Relaxed structures from a DFT study of C on Si's site near the interface of SiO2 on the polar faces of 4H-SiC (model 3)

They can include metastable forms and reference structures, such as a clean host or a free molecule. Learned potentials proposed many of the starting structures, and made any amorphous part.

A periodic cell (C92H8O62Si118, charge +2), relaxed in HSE06:
280
Lattice="11.0972 0 0 -0.4268 11.089 0 -0.2774 0.1456 26.3739" pbc="T T T"
C 4.121 4.494 0.603
C 3.272 7.487 0.598
C 8.034 0.788 0.683
C 5.031 1.527 0.711
C 10.13 3.014 0.743
C 7.14 3.766 0.685
C 5.508 9.646 0.69
C 0.039 0.057 0.763
C 1.957 2.184 0.758
C 1.153 5.222 0.756
C 9.296 5.972 0.804
C 6.311 6.712 0.772
C 0.334 8.176 0.805
C 8.512 8.98 0.825
C 2.413 10.415 0.846
Si 3.714 2.752 1.239
Si 9.773 1.266 1.284
Si 6.739 2.029 1.314
Si 0.727 3.499 1.346
Si 8.851 4.246 1.329
Si 5.848 4.982 1.303
Si 2.866 5.741 1.266
Si 5.01 7.943 1.308
Si 4.188 10.887 1.289
Si -0.105 6.459 1.376
Si 8.028 7.207 1.357
Si 2.029 8.662 1.382
Si 10.229 9.449 1.416
Si 7.176 10.183 1.374
Si 1.626 0.547 1.633
C 9.73 1.279 3.212
C 6.729 2.025 3.208
C 3.723 2.765 3.172
C 0.748 3.501 3.241
C 8.857 4.24 3.226
C 5.86 4.983 3.199
C 2.886 5.734 3.183
C 8.017 7.22 3.243
C 5.009 7.946 3.207
C 7.167 10.166 3.25
C 4.169 10.892 3.208
C -0.096 6.463 3.262
C 2.041 8.671 3.272
C 10.177 9.431 3.296
C 1.615 0.547 3.425
Si 6.301 0.301 3.848
Si 8.441 2.513 3.838
Si 5.438 3.259 3.815
Si 2.46 4.005 3.826
Si 7.578 5.478 3.834
Si 4.585 6.22 3.828
Si 6.723 8.437 3.849
Si 3.346 1.052 3.886
Si 0.311 1.797 3.91
Si 10.567 4.74 3.861
Si 1.612 6.949 3.869
Si 9.727 7.701 3.881
Si 3.743 9.174 3.862
Si 0.768 9.89 3.949
Si 8.879 10.656 3.877
C 6.3 0.299 5.749
C 8.439 2.517 5.743
C 5.445 3.262 5.722
C 2.465 4.006 5.737
C 7.584 5.481 5.736
C 4.59 6.224 5.732
C 6.723 8.434 5.749
C 3.33 1.05 5.778
C 0.322 1.792 5.797
C 10.577 4.745 5.761
C 1.614 6.959 5.768
C 9.724 7.701 5.777
C 3.74 9.18 5.764
C 0.762 9.908 5.829
C 8.869 10.653 5.777
Si 6.724 2.027 6.341
Si 8.869 4.248 6.35
Si 5.873 4.992 6.332
Si 1.614 0.559 6.403
Si 9.714 1.291 6.383
Si 3.744 2.778 6.356
Si 0.761 3.519 6.378
Si 2.89 5.729 6.361
Si -0.092 6.471 6.382
Si 8.012 7.207 6.359
Si 5.017 7.946 6.364
Si 2.042 8.677 6.407
Si 10.145 9.421 6.411
Si 7.155 10.154 6.369
Si 4.171 10.9 6.381
C 6.72 2.025 8.235
C 3.737 2.779 8.249
C 8.88 4.254 8.243
C 5.876 4.998 8.225
C 1.608 0.561 8.314
C 9.718 1.288 8.27
C 0.767 3.519 8.283
C 2.887 5.734 8.262
C -0.085 6.481 8.283
C 8.02 7.213 8.251
C 5.013 7.949 8.265
C 2.036 8.684 8.309
C 10.147 9.426 8.313
C 7.152 10.149 8.269
C 4.157 10.9 8.277
Si 7.163 3.759 8.816
Si 4.17 4.5 8.839
Si 6.315 6.729 8.849
Si 10.989 0.065 8.927
Si 8.007 0.79 8.855
Si 5.005 1.542 8.858
Si 2.044 2.29 8.908
Si 10.154 3.01 8.873
Si 1.184 5.245 8.897
Si 9.303 5.988 8.869
Si 3.312 7.451 8.902
Si 0.33 8.2 8.942
Si 8.441 8.926 8.914
Si 5.439 9.675 8.89
Si 2.457 10.408 8.927
C 7.994 0.782 10.736
C 7.169 3.761 10.684
C 4.177 4.505 10.732
C 6.323 6.744 10.733
C 10.978 0.076 10.848
C 4.991 1.545 10.763
C 2.057 2.3 10.847
C 10.16 3.001 10.776
C 1.192 5.247 10.819
C 9.321 5.992 10.763
C 3.306 7.446 10.826
C 8.446 8.923 10.837
C 5.421 9.682 10.796
C 2.443 10.408 10.847
C 0.333 8.209 10.876
Si 6.721 2.036 11.269
Si 8.88 4.26 11.29
Si 5.903 5.011 11.258
Si 1.595 0.567 11.441
Si 9.654 1.296 11.412
Si 3.781 2.816 11.377
Si 0.753 3.527 11.409
Si 2.914 5.705 11.369
Si 8.027 7.177 11.422
Si 5.026 7.943 11.377
Si 7.14 10.156 11.386
Si 4.143 10.922 11.434
Si -0.089 6.476 11.457
Si 2.044 8.682 11.5
Si 10.142 9.442 11.5
C 6.688 2.019 13.086
C 8.878 4.261 13.113
C 5.902 5.031 13.073
C 1.567 0.605 13.345
C 0.576 3.501 13.344
C 5.014 7.918 13.258
C 7.102 10.132 13.269
C 9.556 1.295 13.351
C 3.802 2.985 13.445
C 2.964 5.536 13.357
C -0.073 6.46 13.388
C 8.032 7.132 13.357
C 4.116 10.979 13.366
C 2.08 8.65 13.46
C 10.143 9.465 13.463
C 2.871 4.101 13.684
Si 6.294 0.37 13.804
Si 0.161 1.747 13.827
Si 8.253 2.672 13.845
Si 4.708 6.167 13.823
Si 6.734 8.373 13.836
Si 5.7 3.378 13.85
Si 10.431 4.774 13.908
Si 7.55 5.306 13.859
Si 3.251 1.167 13.996
Si 9.718 7.694 14.01
Si 3.833 9.188 13.99
Si 0.796 9.952 14.043
Si 8.747 10.65 13.982
Si 1.64 6.876 14.051
O 1.744 3.709 14.271
C 7.167 3.779 15.089
O 6.478 0.61 15.415
O 4.86 5.945 15.434
O -0.01 1.867 15.469
O 10.187 4.739 15.549
H 9.707 7.657 15.493
O 6.702 8.267 15.458
O 3.095 1.107 15.648
O 4.223 9.16 15.612
O 8.479 10.681 15.628
O 1.701 6.94 15.695
O 0.994 10.169 15.695
H 7.14 3.766 16.173
Si 5.555 8.748 16.493
Si 7.13 11.099 16.459
Si 2.264 0.112 16.626
Si 0.115 2.004 16.994
Si 4.787 6.022 17.047
Si 10.449 4.779 17.132
Si 1.856 6.453 17.242
O 6.306 9.957 17.269
O 8.037 1.16 17.475
O 0.843 5.223 17.459
O 3.276 5.772 17.486
O 5.236 7.518 17.484
O 1.172 1.016 17.572
O 10.465 3.189 17.679
O 5.621 4.847 17.748
O 2.759 10.596 17.771
O 9.438 5.687 17.969
O 1.657 7.576 18.374
Si 7.663 1.644 18.967
O 7.1 3.155 18.966
Si 5.773 4.066 19.164
Si 2.637 10.51 19.399
O 4.513 3.117 19.537
Si 9.611 6.316 19.484
O 10.46 7.698 19.506
O 6.579 0.663 19.657
Si 0.91 8.147 19.715
O 1.231 9.744 19.716
O 9.06 1.573 19.782
O 3.89 9.594 19.852
O 3.078 0.918 20.028
O 8.133 6.646 19.983
O 5.979 5.166 20.318
O 10.396 5.165 20.321
O 5.859 7.815 20.525
Si 3.877 2.173 20.712
Si 6.752 6.502 20.801
Si 4.795 8.924 21.027
O 1.377 7.598 21.162
Si 6.311 0.592 21.273
Si 9.095 1.668 21.401
O 5.05 1.529 21.617
O 2.964 3.079 21.675
O 5.615 10.151 21.706
O 9.479 3.165 21.804
Si 10.387 4.492 21.803
O 7.622 1.25 21.949
O 10.137 0.621 22.021
O 3.793 8.186 22.035
O 2.848 5.718 22.085
Si 2.487 7.283 22.309
O 0.746 4.167 22.378
O 7.115 6.312 22.361
Si 2.347 4.264 22.589
O 9.662 5.553 22.753
O 8.758 9.616 23.284
Si 8.272 5.961 23.429
Si 9.507 11.039 23.475
O 2.025 7.602 23.859
O -0.123 11.03 24.139
O 2.752 4.166 24.166
O 8.655 7.253 24.293
Si 8.064 8.72 24.439
O 9.017 0.822 24.466
O 7.823 4.862 24.492
O 6.459 8.613 24.54
O 5.311 4.168 24.613
O 7.117 2.413 24.679
O 3.968 9.105 24.699
O 5.962 11.091 24.68
O 4.064 6.404 24.766
Si 3.929 4.82 25.104
Si 3.169 7.733 25.063
Si 7.587 0.983 25.204
Si 6.776 3.872 25.205
Si 5.391 9.666 25.209
Si 0.828 0.4 25.584
O 1.366 1.971 25.733
O 8.552 9.399 25.813
O 1.748 10.559 25.814
H 4.761 1.653 25.987
H 9.887 3.183 26.02
H 0.818 5.36 26.032
H 9.049 6.136 26.089
H 6.052 6.863 26.051
H 0.055 8.336 26.083

A periodic cell (C92H8O62Si118, charge +2), relaxed in HSE06:
280
Lattice="11.0972 0 0 -0.4268 11.089 0 -0.2774 0.1456 26.3739" pbc="T T T"
C 4.129 4.491 0.603
C 3.278 7.481 0.594
C 8.039 0.782 0.677
C 5.037 1.521 0.704
C 1.964 2.179 0.748
C 10.136 3.009 0.735
C 7.141 3.755 0.693
C 1.16 5.217 0.748
C 5.513 9.64 0.684
C 0.044 0.052 0.752
C 9.303 5.965 0.8
C 6.318 6.705 0.765
C 0.339 8.17 0.795
C 8.517 8.976 0.818
C 2.417 10.409 0.834
Si 3.721 2.747 1.231
Si 9.778 1.26 1.275
Si 6.744 2.019 1.314
Si 0.733 3.494 1.336
Si 8.856 4.239 1.324
Si 5.855 4.977 1.304
Si 2.873 5.736 1.262
Si 8.035 7.202 1.348
Si 5.017 7.936 1.301
Si 4.193 10.88 1.28
Si -0.098 6.453 1.367
Si 2.034 8.657 1.372
Si 10.235 9.444 1.405
Si 7.181 10.178 1.369
Si 1.632 0.541 1.621
C 9.738 1.273 3.203
C 6.737 2.016 3.204
C 3.732 2.758 3.163
C 0.756 3.495 3.231
C 8.864 4.233 3.219
C 5.868 4.977 3.196
C 2.894 5.727 3.176
C 8.024 7.214 3.234
C 5.017 7.938 3.2
C 7.174 10.159 3.244
C 4.177 10.884 3.198
C -0.089 6.457 3.253
C 2.048 8.664 3.261
C 10.184 9.424 3.285
C 1.622 0.54 3.413
Si 6.309 0.294 3.841
Si 8.449 2.506 3.83
Si 5.447 3.252 3.808
Si 2.468 3.998 3.816
Si 7.587 5.472 3.829
Si 4.593 6.213 3.822
Si 6.731 8.43 3.842
Si 3.354 1.044 3.873
Si 0.319 1.79 3.898
Si 10.574 4.733 3.852
Si 1.619 6.941 3.859
Si 9.734 7.694 3.87
Si 3.751 9.166 3.852
Si 0.776 9.882 3.935
Si 8.887 10.651 3.868
C 6.311 0.292 5.74
C 8.449 2.511 5.735
C 5.456 3.254 5.714
C 2.475 3.997 5.726
C 7.593 5.474 5.73
C 4.599 6.216 5.726
C 6.732 8.428 5.741
C 3.342 1.04 5.764
C 0.333 1.785 5.785
C 10.585 4.738 5.751
C 1.622 6.949 5.757
C 9.73 7.695 5.765
C 3.75 9.171 5.752
C 0.771 9.896 5.813
C 8.879 10.648 5.768
Si 6.737 2.02 6.334
Si 3.756 2.768 6.342
Si 8.879 4.241 6.343
Si 5.883 4.983 6.327
Si 1.624 0.546 6.383
Si 9.725 1.286 6.373
Si 0.771 3.512 6.364
Si 2.898 5.719 6.351
Si -0.085 6.465 6.369
Si 8.02 7.201 6.351
Si 5.026 7.937 6.356
Si 2.052 8.666 6.391
Si 10.153 9.414 6.397
Si 7.166 10.148 6.361
Si 4.184 10.89 6.367
C 6.738 2.019 8.229
C 3.752 2.765 8.233
C 8.892 4.248 8.239
C 5.886 4.987 8.22
C 8.026 7.207 8.242
C 1.621 0.544 8.287
C 9.732 1.288 8.262
C 0.78 3.513 8.267
C 2.894 5.722 8.252
C -0.081 6.477 8.27
C 5.022 7.938 8.255
C 2.047 8.67 8.29
C 10.155 9.42 8.296
C 7.166 10.144 8.261
C 4.175 10.887 8.26
Si 5.024 1.528 8.841
Si 7.177 3.753 8.817
Si 4.177 4.488 8.829
Si 6.321 6.718 8.843
Si 11.002 0.058 8.905
Si 8.025 0.785 8.852
Si 2.057 2.271 8.872
Si 10.17 3.01 8.867
Si 1.188 5.243 8.879
Si 9.307 5.984 8.861
Si 3.32 7.437 8.892
Si 0.34 8.197 8.925
Si 8.451 8.919 8.903
Si 5.454 9.661 8.881
Si 2.475 10.391 8.9
C 8.025 0.782 10.736
C 5.02 1.522 10.744
C 7.19 3.758 10.691
C 4.172 4.484 10.721
C 6.324 6.728 10.726
C -0.101 0.074 10.82
C 2.072 2.267 10.795
C 10.191 3.014 10.785
C 1.18 5.257 10.804
C 9.317 5.996 10.752
C 3.311 7.425 10.817
C 8.456 8.918 10.825
C 5.444 9.662 10.786
C 2.472 10.382 10.811
C 0.341 8.213 10.854
Si 6.744 2.028 11.267
Si 3.788 2.775 11.334
Si 8.903 4.271 11.306
Si 5.897 4.996 11.254
Si 1.624 0.528 11.392
Si 9.693 1.309 11.408
Si 0.814 3.524 11.356
Si 2.898 5.686 11.37
Si -0.109 6.495 11.446
Si 8.021 7.176 11.414
Si 5.029 7.923 11.376
Si 7.161 10.153 11.38
Si 4.168 10.897 11.411
Si 2.054 8.666 11.483
Si 10.151 9.451 11.478
C 6.714 2.016 13.085
C 8.912 4.29 13.138
C 5.868 5.01 13.068
C 1.637 0.504 13.283
C 9.675 1.378 13.344
C 8.008 7.14 13.347
C 4.997 7.877 13.256
C 7.136 10.145 13.264
C 4.154 10.936 13.337
C 3.739 2.909 13.39
C 1.236 3.451 13.356
C 2.665 3.92 13.445
C 2.875 5.439 13.368
C -0.14 6.575 13.361
C 2.085 8.618 13.442
C 10.144 9.516 13.432
Si 6.316 0.36 13.79
Si 0.382 1.744 13.777
Si 5.657 3.35 13.841
Si 4.627 6.104 13.83
Si 6.717 8.37 13.832
Si 3.29 1.092 13.94
Si 8.283 2.696 13.851
Si 7.508 5.307 13.859
Si 1.601 6.85 14.025
Si 9.672 7.79 13.986
Si 3.834 9.156 13.974
Si 0.81 9.915 14.025
Si 8.789 10.715 13.972
Si 10.275 5.036 14.079
O 0.543 4.19 14.315
C 7.134 3.775 15.079
O 6.458 0.59 15.405
O 0.151 1.885 15.4
O 4.821 5.917 15.441
H 9.671 7.783 15.467
O 6.685 8.256 15.453
O 3.098 1.095 15.595
O 9.781 5.118 15.648
O 4.211 9.158 15.598
O 8.488 10.739 15.615
O 1.664 6.965 15.668
O 0.983 10.184 15.678
H 7.112 3.784 16.163
Si 5.536 8.74 16.485
Si 7.12 11.101 16.451
Si 2.25 0.14 16.603
Si 0.148 2.088 16.922
Si 4.717 6.018 17.048
Si 10.287 4.886 17.155
Si 1.787 6.472 17.214
O 6.309 9.943 17.256
O 0.714 5.284 17.392
O 1.176 1.091 17.55
O 7.992 1.168 17.473
O 10.374 3.238 17.517
O 3.195 5.762 17.467
O 5.176 7.517 17.473
O 5.557 4.861 17.769
O 2.734 10.63 17.762
O 9.331 5.695 18.13
O 1.611 7.587 18.359
Si 7.633 1.658 18.963
O 7.071 3.169 18.956
Si 5.751 4.084 19.179
Si 2.628 10.528 19.392
O 10.443 7.736 19.547
O 4.493 3.142 19.568
Si 9.601 6.354 19.604
O 6.55 0.682 19.664
Si 0.9 8.167 19.718
O 1.226 9.761 19.714
O 9.033 1.593 19.773
O 3.878 9.603 19.843
O 3.074 0.93 20.035
O 8.155 6.702 20.165
O 5.993 5.179 20.33
O 10.441 5.206 20.389
O 5.836 7.819 20.554
Si 3.86 2.185 20.731
Si 6.725 6.512 20.873
Si 4.774 8.939 21.032
O 1.377 7.609 21.158
Si 6.293 0.609 21.281
Si 9.082 1.673 21.392
O 5.034 1.547 21.638
O 2.93 3.079 21.69
O 5.591 10.167 21.71
O 9.48 3.164 21.802
Si 10.38 4.494 21.849
O 7.611 1.259 21.949
O 10.124 0.619 22.005
O 3.772 8.202 22.041
O 2.827 5.719 22.093
Si 2.474 7.287 22.312
O 7.031 6.294 22.445
O 0.726 4.171 22.455
Si 2.333 4.267 22.614
O 9.614 5.544 22.774
O 8.761 9.614 23.276
Si 8.237 5.96 23.465
Si 9.506 11.039 23.461
O 2.019 7.599 23.865
O -0.122 11.035 24.124
O 2.758 4.168 24.182
O 8.648 7.257 24.307
Si 8.062 8.726 24.435
O 9.017 0.82 24.456
O 7.828 4.864 24.543
O 6.457 8.617 24.529
O 5.315 4.164 24.615
O 7.12 2.41 24.678
O 3.966 9.105 24.697
O 5.96 11.092 24.675
O 4.071 6.405 24.761
Si 3.938 4.822 25.108
Si 3.171 7.731 25.061
Si 7.589 0.979 25.199
Si 6.774 3.861 25.219
Si 5.389 9.666 25.203
Si 0.831 0.397 25.572
O 1.372 1.966 25.723
O 8.547 9.41 25.807
O 1.75 10.553 25.802
H 4.771 1.648 25.98
H 9.891 3.18 26.011
H 0.827 5.356 26.024
H 6.057 6.854 26.044
H 9.058 6.127 26.085
H 0.06 8.328 26.072

A periodic cell (C92H8O62Si118, charge +1, net moment 1 μB), relaxed in HSE06:
280
Lattice="11.0972 0 0 -0.4268 11.089 0 -0.2774 0.1456 26.3739" pbc="T T T"
C 4.127 4.501 0.607
C 3.28 7.491 0.587
C 0.043 0.063 0.749
C 8.038 0.796 0.674
C 5.035 1.534 0.702
C 1.962 2.191 0.748
C 10.135 3.021 0.733
C 7.141 3.772 0.68
C 1.159 5.229 0.746
C 5.514 9.653 0.68
C 9.301 5.976 0.794
C 6.317 6.717 0.764
C 0.339 8.181 0.792
C 8.517 8.987 0.814
C 2.417 10.42 0.832
Si 3.719 2.758 1.235
Si 9.777 1.272 1.275
Si 6.743 2.035 1.308
Si 0.732 3.506 1.337
Si 8.854 4.251 1.322
Si 5.854 4.989 1.302
Si 2.872 5.748 1.262
Si 8.034 7.212 1.347
Si 5.016 7.948 1.299
Si 4.193 10.892 1.279
Si -0.1 6.464 1.366
Si 2.035 8.667 1.369
Si 10.234 9.455 1.404
Si 7.181 10.19 1.365
Si 1.631 0.553 1.62
C 9.734 1.284 3.2
C 6.733 2.03 3.199
C 3.728 2.769 3.163
C 0.752 3.507 3.23
C 8.86 4.244 3.217
C 5.865 4.988 3.194
C 2.891 5.739 3.175
C 8.021 7.223 3.232
C 5.015 7.95 3.197
C 7.172 10.171 3.239
C 4.174 10.896 3.195
C -0.092 6.467 3.25
C 2.046 8.674 3.257
C 10.181 9.434 3.282
C 1.619 0.552 3.411
Si 6.306 0.306 3.84
Si 8.444 2.517 3.832
Si 5.442 3.263 3.811
Si 2.464 4.01 3.819
Si 7.582 5.482 3.832
Si 4.59 6.223 3.823
Si 6.729 8.441 3.841
Si 3.35 1.056 3.877
Si 0.315 1.802 3.899
Si 10.57 4.744 3.854
Si 1.616 6.952 3.861
Si 9.731 7.704 3.872
Si 3.749 9.178 3.852
Si 0.772 9.894 3.934
Si 8.885 10.661 3.867
C 6.307 0.304 5.737
C 8.441 2.52 5.736
C 5.448 3.264 5.714
C 2.467 4.009 5.725
C 7.585 5.482 5.732
C 4.594 6.225 5.723
C 6.731 8.437 5.736
C 3.746 9.184 5.75
C 3.334 1.054 5.765
C 0.324 1.797 5.781
C 10.577 4.748 5.75
C 1.617 6.959 5.755
C 9.726 7.703 5.765
C 0.764 9.909 5.807
C 8.876 10.658 5.762
Si 6.727 2.031 6.342
Si 5.873 4.992 6.336
Si 1.614 0.56 6.385
Si 9.717 1.295 6.377
Si 3.747 2.782 6.352
Si 0.763 3.523 6.369
Si 8.871 4.25 6.351
Si 2.894 5.73 6.359
Si -0.089 6.473 6.375
Si 8.015 7.208 6.357
Si 5.024 7.946 6.352
Si 2.045 8.68 6.39
Si 10.149 9.423 6.399
Si 7.164 10.159 6.359
Si 4.178 10.905 6.37
C 6.722 2.03 8.232
C 3.735 2.783 8.237
C 8.883 4.254 8.242
C 5.872 4.992 8.228
C 8.023 7.209 8.246
C 5.024 7.947 8.241
C 1.605 0.56 8.283
C 9.72 1.292 8.262
C 0.769 3.522 8.263
C 2.89 5.736 8.254
C -0.083 6.481 8.271
C 2.037 8.688 8.279
C 10.15 9.425 8.295
C 7.165 10.153 8.252
C 4.168 10.906 8.258
Si 7.166 3.762 8.828
Si 6.315 6.721 8.85
Si 10.991 0.062 8.914
Si 8.008 0.795 8.855
Si 5.002 1.554 8.863
Si 2.042 2.286 8.886
Si 10.163 3.013 8.873
Si 4.161 4.498 8.863
Si 1.187 5.245 8.893
Si 9.309 5.986 8.872
Si 3.318 7.461 8.88
Si 0.336 8.201 8.928
Si 8.448 8.923 8.906
Si 5.452 9.671 8.864
Si 2.461 10.413 8.893
C 7.992 0.791 10.735
C 7.177 3.765 10.7
C 6.322 6.722 10.733
C 10.976 0.065 10.831
C 4.975 1.566 10.763
C 2.04 2.277 10.791
C 10.181 3.002 10.775
C 4.149 4.502 10.76
C 1.19 5.245 10.803
C 9.33 5.988 10.765
C 3.314 7.476 10.775
C 8.454 8.912 10.824
C 5.448 9.673 10.751
C 2.455 10.42 10.791
C 0.343 8.211 10.856
Si 6.705 2.044 11.28
Si 8.902 4.253 11.307
Si 5.879 4.991 11.283
Si 1.598 0.553 11.408
Si 9.663 1.298 11.404
Si 3.71 2.81 11.443
Si 0.795 3.513 11.4
Si 2.894 5.751 11.396
Si 8.028 7.164 11.417
Si 5.034 7.941 11.356
Si 7.155 10.152 11.37
Si 4.171 10.911 11.362
Si -0.072 6.478 11.453
Si 2.058 8.711 11.458
Si 10.148 9.433 11.497
C 6.662 2.034 13.102
C 8.973 4.245 13.139
C 5.871 4.991 13.104
C 5.053 7.923 13.23
C 7.139 10.129 13.246
C 4.191 10.916 13.246
C 1.58 0.561 13.307
C 9.585 1.307 13.331
C 2.954 5.947 13.254
C 8.035 7.108 13.347
C 0.907 3.478 13.351
C -0.03 6.475 13.387
C 2.09 8.756 13.392
C 3.545 2.856 13.467
C 10.15 9.447 13.465
Si 6.322 0.351 13.77
Si 0.21 1.725 13.831
Si 4.679 6.18 13.831
Si 6.756 8.369 13.824
Si 3.322 0.984 13.905
Si 8.264 2.67 13.851
Si 5.626 3.353 13.945
Si 10.588 4.748 13.917
Si 7.569 5.271 13.859
Si 3.864 9.18 13.936
Si 1.672 7.041 14.011
Si 9.72 7.668 14.006
Si 0.797 9.97 14.046
Si 8.772 10.651 13.986
C 2.227 3.339 14.051
C 7.177 3.762 15.104
O 6.463 0.563 15.382
O 0.016 1.84 15.439
O 2.141 3.353 15.384
O 4.85 5.925 15.435
O 6.704 8.241 15.445
O 3.434 0.792 15.515
O 10.236 4.774 15.525
H 9.701 7.635 15.488
O 1.851 7.241 15.637
O 4.239 9.161 15.561
O 8.461 10.666 15.615
O 1.018 10.213 15.691
H 7.221 3.773 16.187
Si 7.117 11.088 16.446
Si 1.013 2.556 16.46
Si 5.547 8.734 16.466
Si 2.428 0.099 16.576
Si 4.7 6.02 17.034
Si 10.57 4.897 17.099
Si 1.9 6.793 17.194
O 1.719 1.394 17.28
O 6.3 9.932 17.253
O 3.158 5.821 17.421
O 0.567 5.985 17.398
O 7.939 1.172 17.459
O 0.212 3.495 17.468
O 5.175 7.517 17.459
O 5.501 4.843 17.765
O 2.749 10.502 17.804
O 9.383 5.416 18.057
O 1.89 7.84 18.418
Si 7.62 1.652 18.95
O 7.043 3.158 18.953
Si 5.741 4.088 19.177
O 10.562 7.615 19.408
Si 2.611 10.518 19.426
Si 9.668 6.247 19.461
O 4.487 3.166 19.615
O 6.552 0.667 19.673
Si 0.955 8.202 19.714
O 9.013 1.609 19.771
O 1.184 9.816 19.814
O 3.86 9.61 19.921
O 3.084 0.936 20.029
O 8.212 6.676 19.98
O 6.025 5.211 20.296
O 10.455 5.169 20.386
O 5.911 7.857 20.491
Si 3.864 2.172 20.747
Si 6.809 6.542 20.764
Si 4.812 8.918 21.034
O 1.405 7.621 21.16
Si 6.3 0.587 21.286
Si 9.071 1.679 21.382
O 5.038 1.518 21.649
O 2.946 3.042 21.741
O 5.619 10.145 21.735
O 9.445 3.17 21.82
Si 10.385 4.473 21.844
O 10.13 0.64 21.999
O 7.615 1.239 21.962
O 3.854 8.108 22.037
O 2.808 5.686 22.092
O 7.149 6.359 22.336
Si 2.504 7.265 22.298
O 0.723 4.114 22.452
Si 2.323 4.239 22.625
O 9.668 5.53 22.807
O 8.772 9.63 23.271
Si 8.272 5.985 23.427
Si 9.514 11.057 23.451
O 2.047 7.598 23.851
O -0.115 11.049 24.119
O 2.732 4.178 24.204
O 8.672 7.274 24.292
Si 8.078 8.739 24.428
O 9.029 0.823 24.463
O 7.765 4.919 24.497
O 6.472 8.633 24.531
O 5.288 4.126 24.619
O 7.159 2.436 24.671
O 3.981 9.109 24.69
O 5.963 11.112 24.677
O 4.088 6.401 24.765
Si 3.929 4.82 25.112
Si 3.187 7.731 25.05
Si 7.599 0.996 25.194
Si 6.767 3.88 25.201
Si 5.399 9.68 25.198
Si 0.831 0.408 25.569
O 1.371 1.978 25.723
O 8.56 9.415 25.805
O 1.752 10.566 25.799
H 4.765 1.663 25.978
H 9.891 3.19 26.01
H 0.827 5.366 26.022
H 6.059 6.864 26.043
H 9.053 6.139 26.079
H 0.059 8.338 26.07
